compound & space group & case & method & remark & result \\
\hline
amorphous Si₂N₂O with NH₂, OH and NH surface densities of 1.7, 3.4 and 3.4 nm⁻², respectively & - & etch step (*NH)2(*O)Si(OH) + HCl(g) → (*NH)2SiCl(OH) + *OH (HCl breaking the Si-O back bond), 1.18 nm² slab cell, reaction at the Si with starting bonds of 1.62 and 1.66 Å to O and 1.70 and 1.73 Å to N, of which the 1.66 Å one is cleaved & r2SCAN+rVV10 & one patch of a glass that a learned potential made; one site of one small amorphous model; the saddle covers only a later part of the step; the surface is metastable, as it has a lower form & change in the cell's outward dipole (at the transition state, from the surface before the step) -0.13 e Å; Hirshfeld charge of the reacting O atom (at the transition state) -0.19 e; Hirshfeld charge of the reacting Si atom (at the transition state) 0.51 e; Hirshfeld charge of the reacting Cl atom (at the transition state) -0.18 e; Hirshfeld charge of the reacting H atom (at the transition state) 0.17 e \\
ZnMgO₂ & Pmc2₁ & Mg-site Ga, chemically ordered alloy, growth conditions giving the lowest formation energy, Δμ(Ga) = -0.48 eV, Δμ(Mg) = -2.66 eV with respect to elemental Ga and Mg & r2SCAN with HSE06 band edges + a hydrogenic model with r2SCAN's band mass & the host itself is unstable; the chemical potentials are unsure; not checked against measurements & formation energy with Fermi level at valence band top (charge 0) 0.41 eV \\
baddeleyite-type HfO₂ & - & complex of Hf-site Mg and Hf-site Nb, charge 0, spin 1/2, about C1 symmetry, nucleus: Nb with 7 O at 1.84 to 2.31 Å, part of the defect, 4.24 Å from the atom with the most spin & r2SCAN on HSE06 geometries & transition-metal guests' couplings missed their lab check; this charge is never the stable one; in a test radical the isotropic part was over 25% off the all-electron value & isotropic ⁹³Nb hyperfine coupling a 0.19 MHz; axial ⁹³Nb hyperfine coupling b (A∥ = a + 2b) 0.14 MHz \\
single Cr adatom at a close-packed step on the Ir(100) surface & - & - & transition-state theory on RPBE with r2SCAN+rVV10's prefactor & the same calculation in r2SCAN+rVV10 missed its lab check on barriers & rate per path of hopping on the terrace (25 °C) 1.4 s⁻¹; rate per path of hopping on the terrace (100 °C) 460 s⁻¹; rate per path of hopping on the terrace (250 °C) 330000 s⁻¹; rate per path of hopping on the terrace (400 °C) 1.3e+07 s⁻¹ \\
process e⁻ + CuCl(NH₃) → Cu(NH₃)⁻ + Cl (DEA, gas phase, product anion as loosely associated fragments) & - & - & CCSD(T)//ωB97X-D3(BJ) & not checked against measurements & thermochemical threshold energy at 0 K 4.19 eV \\
amorphous Ga-Zn oxide (Ga:Zn = 1:5) & - & Zn atom (bonded to 3 O and 1 H; to 4 O without the defect; 1.71 Å from the defect) (the higher in coupling of 2 such) at an O vacancy holding two H (charge 0; as two H on metals; the missing O was bonded to 1 Ga and 3 Zn; nearest metals Ga at 1.8 Å, Zn at 2.0 Å, Zn at 2.7 Å, Zn at 2.8 Å and Zn at 3.1 Å) & r²SCAN & such values missed their lab check; a learned potential made the glass & quadrupole coupling C_Q of ⁶⁷Zn 10.1 MHz; field-gradient asymmetry η 0.53 \\
transition state of the gas-phase oxidative addition Rh(EtCp) + HF → RhH(EtCp)F & - & reaction path with spin multiplicity 1 & ωB97X-D3(BJ) & - & magnitude of the imaginary frequency 876 cm-1; total Hirshfeld charge on the first reactant's atoms 0.20 e \\
the aqueous cleavage of the Si-O bond of SiF-O at a corner of the cube Si8O12, whose other corners bear H (a cluster model of SiO2) by HF with H3O⁺ & - & 3 further explicit waters, etchant at 1 mol/L, its parts already together, associative path & r2SCAN-D4/SMD//B3LYP-D4 & this method missed its lab check & Gibbs energy of the reactant complex relative to the separated reactants (25 °C) 32.5 kJ/mol; Gibbs energy of the first transition state relative to the separated reactants (Si-F forms and H transfer, 25 °C) 75.3 kJ/mol; Gibbs energy of the intermediate relative to the separated reactants (adduct, 25 °C) 65.2 kJ/mol; Gibbs energy of the second transition state relative to the separated reactants (Si-O breaks and H transfer, 25 °C) 63.6 kJ/mol; Gibbs energy of the product complex relative to the separated reactants (25 °C) 24.0 kJ/mol \\
a-In–Ga–Zn–O with cation ratio In:Ga:Zn = 1:3:6 & - & H atom (neighbours Zn at 1.63 Å (which has 2 O), Zn at 1.69 Å (3 O); nearest O at 2.59 and 2.66 Å) at an O vacancy holding one H (charge 0; as H on metal; the missing O was bonded to 1 Ga and 3 Zn; nearest metals Zn at 1.6 Å, Ga at 1.8 Å, Zn at 2.2 Å, Zn at 2.7 Å and Zn at 3.5 Å) & r²SCAN & a learned potential made the glass; this form is never the stable one in HSE06 & net s spin on the atom (in its PAW sphere) 0.040 electrons \\
the gas-phase dissociative electron attachment e⁻ + Co(EtCp)(OH) → Co(EtCp)⁻ + OH & - & - & B2GP-PLYP-D3(BJ)//ωB97X-D3(BJ) & not checked against measurements & thermochemical threshold energy at 0 K 3.16 eV \\
pristine Al(111) & - & C atom (in CO; bonded to O, and to Al of the surface; one of 2 alike) of the adsorbed product of the step W(CO)5* → W(CO)4* + CO* (earlier: W(CO)6 dissociates at its bond to CO), surface coverage 0.91 nm⁻² & PBEsol ΔSCF on r2SCAN+rVV10 geometries & its lab check passed, but had no case like this; the product may have lower forms & core-level C 1s binding energy (from the Fermi level, calibrated to one measured line) 285.81 eV \\
a-InGaO (In:Ga = 2:1) & - & O atom (neighbours In at 2.05 Å (which has 4 O), Ga at 2.16 Å (5 O), In at 2.19 Å (5 O), In at 2.53 Å (6 O)), melt-quench model no. 6, without defects, 1 eV smearing, energy calibration from the experimental ZnO peak position & r2SCAN with a full core hole & such values missed their lab check; a learned potential made the glass & onset of the O K-edge absorption (where the cross-section reaches 0.25 Mb) 531.06 eV; centroid of the O K-edge absorption (over 528 to 548 eV) 538.13 eV; peak energy of the O K-edge absorption (1st of 3 peaks) 533.3 eV; peak energy of the O K-edge absorption (2nd of 3 peaks) 536.8 eV; peak energy of the O K-edge absorption (3rd of 3 peaks) 540.7 eV \\
HCl adsorbed on Al-terminated RuAl(100) precovered with 5.6 Cl per nm² & - & 1.07 nm² cell & rev-vdW-DF2 & this method missed its lab check on clean surfaces; an adsorbed state may be short-lived; the search may have missed a lower arrangement of the layer; it binds differently on the clean surface & change in adsorption energy from the clean surface (positive if weaker) -0.48 eV \\
initially bare MgO(100) after substitution of 5.7 O per nm², each by 2 Br & - & surface area of 1.41 nm² per cell & RPBE//r2SCAN+rVV10 & a rebuilt layer, which a real surface needn't reach & shift of the vacuum level from the unmodified surface (against the potential deep in the slab) 2.33 eV \\
CdF2(111) & - & reaction Cd* + 2 F* + SiH4(g) → Cd vacancy + CdHF(g) + SiH3F(g) at a top Cd atom (originally bonded to 7 F), 1.50 nm² cell & rev-vdW-DF2//r2SCAN+rVV10 & r2SCAN+rVV10 missed its lab check on which materials etch & overall reaction energy per atom removed 2.61 eV \\
a-In–Ga–Zn–O with cation ratio In:Ga:Zn = 1:1:2 & - & O atom (bonded to 4 In; 3.96 Å from the defect) at an O vacancy (charge +2; the missing O was bonded to 2 In and 2 Zn; nearest metals Zn at 1.8 Å, In at 2.3 Å, In at 2.3 Å, Zn at 2.8 Å and Ga at 3.3 Å) & r²SCAN & such values missed their lab check; a learned potential made the glass & quadrupole coupling C_Q of ¹⁷O 1.03 MHz; field-gradient asymmetry η 0.31 \\
Si & - & Cu at an interstitial site, charge 0, spin 1/2, about Td symmetry, nucleus: Cu with 10 Si at 2.42 to 2.76 Å, part of the defect and with the most spin & HSE06 & probably depends on the cell's size & net spin on the atom (in its Voronoi cell) 0.105 electrons; net s spin on the atom (in its PAW sphere) 0.054 electrons; net p spin on the atom (in its PAW sphere) 0.002 electrons; net d spin on the atom (in its PAW sphere) -0.009 electrons \\
Mo(c-CCHCHCHCHCH)(CO)₃* → Mo(CO)₃* + c-CCHCHCHCHCH* on Mo(110) & - & - & harmonic transition-state theory on r2SCAN+rVV10//rev-vdW-DF2 & the same calculation in rev-vdW-DF2 missed its lab check on barriers; an adsorbate's ring lies on the surface, and has nearly left its metal & log10 of the forward rate constant in s⁻¹ (200 °C) 7.3; log10 of the forward rate constant in s⁻¹ (300 °C) 8.1; log10 of the forward rate constant in s⁻¹ (400 °C) 8.7 \\
a shorted capacitor of polar (Pca21) Hf0.5Zr0.5O2 (001) between Au(110) electrodes & - & 8 cation planes thick, ordered alloy, fcc Au strained to fit the film, abrupt single-domain model, polarization counted from cubic fluorite & RPBE on r2SCAN+rVV10 geometries & the same calculation in HSE06 missed its lab check; the electrode is strained by up to 6.0%; an electrode reconstructed & electron barrier (interface that the polarization points away from) 2.76 eV; electron barrier (interface that the polarization points toward) 2.82 eV; hole barrier (interface that the polarization points away from) 1.46 eV; hole barrier (interface that the polarization points toward) 1.40 eV \\
La-doped monoclinic HfO₂ (P21/c) with La on 6.25% of cation sites and charge-compensating vacancies on 1.56% of O sites & - & in-plane cell vectors of the polar phase's (111) plane scaled by -3% biaxial strain, own orientation of lowest energy, one special quasi-random Hf₃₀La₂O₆₃ cell & PBEsol & not checked against measurements & energy relative to the polar Pca21 film 11.2 meV per formula unit \\
a-InGaO (In:Ga = 3:1) & - & In atom (bonded to 6 O at 2.09 to 2.25 Å) (the higher in coupling of 2 such), quenched structure 6, no defects & LAK on r2SCAN geometries & such values missed their lab check, which had only other elements; a learned potential made the glass & quadrupole coupling C_Q of ¹¹⁵In 144 MHz \\
wurtzite Zn₀.₆₇Mg₀.₃₃O doped with Na on 8.33% of cation sites and charge-compensated by vacancies on 4.17% of the O sites & - & zero stress, single Zn₂₈Mg₁₆Na₄O₄₆ SQS, homogeneous polarization switching via the nonpolar h-BN-like phase & r²SCAN & not checked against measurements & switching barrier 53.5 meV per formula unit; energy of the reversed state relative to the start, with the dopants left in place 12.0 meV per formula unit; spontaneous polarization (half the charge switched along c) 72.7 μC/cm² \\
interstitial H in amorphous In-Si oxide (In:Si = 14:1) & - & 152-atom sample no. 6 & HISS & a learned potential made the glass; not checked against measurements; the trap may ionise in a larger cell & transition level below conduction band (+1/-1, between each charge's most stable site) -0.94 eV \\
a-SiO₂ terminated by OH at an areal density of 4.1 nm⁻² & - & band of the O-H stretch of hydrogen-bonded OH bonded to Si (the lower in wavenumber of 2 such; one mode per cell) at the reacting site before the step O-H* + SiMe3(NEt2) → O-SiMe2(NEt2)* + CH4, in-plane cell area of 1.5 nm² & PBEsol & not checked against measurements; one small patch, and a learned potential made the glass; rough, from few k-points & infrared intensity (per cell, summed over both in-plane directions) 2600 km/mol \\